Simulation summary

Cd4Zn3S5Te2 (R3m), at 3 GPa / HISS / average volume per atom: 24.0 A^3/atom
CdPbSnO2Cl2 (Cm) / DFT (LDA) / effective mass of electrons: 0.48 m₀
LaIrH6 (R-3m) / r2SCAN+D3(BJ) / effective mass of electrons: 0.67 m₀
CuNb2C MAX phase / SevenNet-l3i5 (machine-learned potential) (remark: without LO-TO splitting) / highest-frequency Γ mode without LO–TO splitting: 478 cm-1